Computed values

We ran r²SCAN+rVV10 on the reaction C2H5O* → C2H5* + O* at a full inhibitor layer of ethanol (bound by EtOH → C2H5O* + ½ H2; 5.4 per nm²) on clean Co(0001) (cell footprint 1.47 nm²) and found that its O–C separation at the saddle point for the bond that breaks is 2.00 Å and its lower bound on ν_imag of the transition state is 530 cm^-1.